| Formula | Symmetry | Case | Method | Remark | Result |
|---|---|---|---|---|---|
| adsorbate-free W (110) facet | - | S atom (in FS; bonded to F, and to 3 W of the surface) of reacted SF6 (split into FS (on W) and 5 × F (on W)), coverage 0.88 per nm² | RPBE ΔSCF on r²SCAN+rVV10 geometries | its lab check passed, but had no case like this; other products may be lower | core-level S 2p3/2 binding energy (from the Fermi level, calibrated to one measured line) 162.75 eV |
| diamond (C) | - | N interstitial defect, charge 0, spin 1/2, about C2v symmetry, nucleus: N with 3 C at 1.27 to 1.38 Å, part of the defect, 1.27 Å from the atom with the most spin | r²SCAN on HSE06 geometries | - | quadrupole coupling eQVzz/h of ¹⁴N -7.26 MHz; net spin on the atom (in its Voronoi cell) 0.006 electrons |
| amorphous In-Ga-Zn-O (In:Ga:Zn = 2:1:3) | - | O atom (bonded to 1 In and 3 Zn; 3.21 Å from the defect) at interstitial H (charge -1; as a hydroxyl; nearest metals Zn at 2.5 Å, Zn at 2.6 Å, In at 2.7 Å, In at 2.9 Å and Zn at 2.9 Å) | DFT-r2SCAN | such values missed their lab check; a learned potential made the glass; it may ionize in a larger cell; metals trap two of the electrons, and in HSE06 such forms are almost never as stable as charge +1 | quadrupole coupling C_Q of ¹⁷O 2.71 MHz; field-gradient asymmetry η 0.43 |
| the reactant complex of the gas-phase ligand exchange Ti(CH3)2Cp2 + AlH3 → TiH(CH3)Cp2 + AlH2(CH3) | - | singlet | ωB97M-V//ωB97X-D3(BJ) | not checked against measurements | enthalpy at 298 K relative to the separated reactants -48.1 kJ/mol |
| amorphous Ga2O3 | - | Ga atom (bonded to 5 O; 3.77 Å from the defect) at interstitial H (charge -1; as H on metal; nearest metals Ga at 1.6 Å, Ga at 2.8 Å, Ga at 2.9 Å, Ga at 3.0 Å and Ga at 3.2 Å) | HSE06 on r²SCAN geometries | such values missed their lab check; a learned potential made the glass; usually not the lowest form at this charge | quadrupole coupling C_Q of ⁷¹Ga 18.7 MHz |
| CH3C(C)CH* on Ru(0001) | - | - | rev-vdW-DF2 | - | shortest bond from adsorbate C to surface Ru 1.99 Å; longest C-C bond length within the adsorbate 1.50 Å; longest C-H bond length within the adsorbate 1.11 Å |
| the gas-phase dissociative electron attachment e⁻ + InH2(OiPr) → InH(OiPr) + H⁻ | - | - | r²SCAN-D4//ωB97X-D3(BJ) | not checked against measurements | thermochemical threshold energy at 0 K 2.10 eV |
| gas-phase reaction TaF(OH)4 → Ta(OH)4 + F | - | - | r²SCAN-D4//PBE0-D3(BJ) | - | bond dissociation enthalpy at 298 K 604.4 kJ/mol |
| amorphous Al2O3 with 7.2 OH per nm² | - | RuO4 adsorbed, 1.11 nm² cell | optB88-vdW//r²SCAN+rVV10 | not checked against measurements; includes a surface proton's move; one patch of a glass that a learned potential made; the slab has a lower form | molecular adsorption energy (negative if bound) -0.88 eV |
| H/Si(111) at a coverage of one H on every top-layer Si atom | - | etch step (*Si)SiH3 + HF(g) + H2O(g) → *SiH + H2O(g) + SiH3F(g) (HF breaking the last Si-Si back bond, with H2O as the proton's relay), 1.15 nm² cell | HSE06-D3(BJ)//r²SCAN+rVV10 with a CCSD(T) cluster correction | r2SCAN+rVV10 missed its lab check on barriers | activation barrier (from the adsorbed state) 1.51 eV; transition-state energy (relative to the separated reactants) 0.93 eV; reverse barrier (from the adsorbed products) 2.27 eV |
| F2 on the AlN(0001) surface with 3/4 ML NH2 and 1/4 ML NH3 on the top Al atoms | - | coverage 1.00 per nm², reacted: split into HF (with H from the surface, unbound) and F (on Al), 1 F-F bond opened | r²SCAN+rVV10 | the slab has an unscreened polarization field | net Bader charge on the adsorbate's original atoms -1.68 e; vacuum level shift on adsorption 0.74 eV |
| cubic GaNi2Sc | Fm-3m | - | r²SCAN + Boltzmann transport with electron-phonon scattering | this method missed its lab check | phonon-limited resistivity at 295 K 21.6 μΩ cm; electron mean free path at 295 K, as ρλ over the phonon-limited resistivity 4.03 nm |
| aqueous cleavage of the Si-O bond of Si(OPO(OH)2)(OSiH3)2-OSiH3 (a cluster model of SiO2) by water (helped by H3PO4) | - | 3 further explicit waters, etchant at 1 mol/L, associative path | PBE0-D3(BJ)/SMD//B3LYP-D4 | this method missed its lab check; the change with temperature is unreliable | log10 of the Eyring rate per bond in s⁻¹ (80 °C, 1 mol/L of etchant) 4.6; log10 of the Eyring rate per bond in s⁻¹ (160 °C, 1 mol/L of etchant) 4.5 |
| (112) slab of tetragonal WSi2 with one Ru atom substituted at the W site 5.1 Å below its Si-terminated surface | - | - | BEEF-vdW on rescaled rev-vdW-DF2 geometries | the same calculation in rev-vdW-DF2 missed its lab check on pure metals | substitution energy (Ru taken from solid Ru, W returned to solid W) -0.38 eV |
| scission of surface-bound Al(CH3)F into surface-bound AlF and CH3 on Mo(321) | - | - | optB88-vdW//rev-vdW-DF2 | this method puts whole depositions too far uphill | reaction energy (each species adsorbed separately) -0.58 eV |
| SiFN(CH3)2* → N(CH3)2* + SiF* on Ni/Si-terminated NiSi(111) | - | - | harmonic transition-state theory on r²SCAN+rVV10//rev-vdW-DF2 | the same calculation in rev-vdW-DF2 missed its lab check on barriers; the surface itself rearranges | log10 of the forward rate constant in s⁻¹ (200 °C) 5.9; log10 of the forward rate constant in s⁻¹ (300 °C) 7.2; log10 of the forward rate constant in s⁻¹ (400 °C) 8.1 |
| gas-phase reaction Nb(NMe2)5 + NH3 → Nb(NH2)(NMe2)4 + HNMe2 | - | - | ωB97M(2)//PBE0-D3(BJ) | not checked against measurements | reaction enthalpy at 298 K 1.2 kJ/mol |
| interstitial O in a stack of amorphous HfO2 and amorphous SiO2 between TiN(001) electrodes with 1.7 more O per nm² | - | 10.5 Å from the electrode's outer plane at interface 1 (with the amorphous HfO2) and 1.7 Å from the boundary between the oxides, in the amorphous HfO2, 8.6×10¹³ per cm² | LAK | one site in one model; the defect moves or rebonds away from this site | number of Bader electrons that the electrode gains from the defect -0.97; Bader charge of the O atom -1.33 e |
| gaseous Sc(SH)3 | - | name: tris(sulfanyl)scandium | binary-encounter-Bethe (BEB) theory on Hartree-Fock orbitals with an ωB97M-V threshold | not checked against measurements; Hartree-Fock's electronic state may differ from DFT's | total electron-impact ionization cross section at 100 eV 14.5 Å²; total electron-impact ionization cross section at 200 eV 10.9 Å²; total electron-impact ionization cross section at 500 eV 6.12 Å²; total electron-impact ionization cross section at 1000 eV 3.65 Å² |
| amorphous SiO2 structure of typical density obtained via bond-switching moves | - | one Ne atom, at one cell's lowest site, centred 3.04 Å from the nearest atom of the undisturbed glass, closest contact Ne to O 3.05 Å, at rest | r²SCAN+rVV10 | the glass is a bond-switching model | harmonic wavenumber of the guest with the glass held still (highest mode) 70 cm-1; harmonic wavenumber of the guest with the glass held still (2nd highest mode) 40 cm-1 |
| amorphous InGaZnO4 (cooled at 270 K/ps) | - | In atom (bonded to 6 O at 2.12 to 2.33 Å), defect-free, quenched sample 5 | r²SCAN with semicore states | such values missed their lab check, which had only other elements; a learned potential made the glass | quadrupole coupling C_Q of ¹¹⁵In -216 MHz |
| second transition state in the aqueous oxidation of the Ge-Si bond of Ge(SiH3)(OH)2-SiH3 (a cluster model of SiGe) by H2SO5 | - | 3 further explicit waters, etchant at 1 mol/L, its parts already together, multistep oxidation; at this point: Si-O forms, Ge-Si breaks, O-O breaks and H transfer | ωB97M-V/SMD//B3LYP-D4 | - | Ge-Si Wiberg bond order (bond to the leaving group) 0.71; intrinsic atomic orbital charge on the central Ge 0.93 e; intrinsic atomic orbital charge on the leaving Si 0.45 e |
| zinc blende AlN with Ca on 8.33% of the cation sites and Si on 8.33% of the cation sites | - | stress-free, one quasi-random Al40Ca4Si4N48 cell | r²SCAN+rVV10 | - | volume per cation site 21.53 Å³ |
| Cu(111) (clean surface) | - | ordered monolayer of the thiol C6H6S (R-SH → RS* + ½ H2, R = phenyl), 4.55 molecules per nm², 2 per cell | r²SCAN+rVV10 on rev-vdW-DF2 geometries | this kind of calculation missed its lab check; without the metal adatoms that real thiolates bind; such changes were mostly too negative | change in work function on coating -1.36 eV |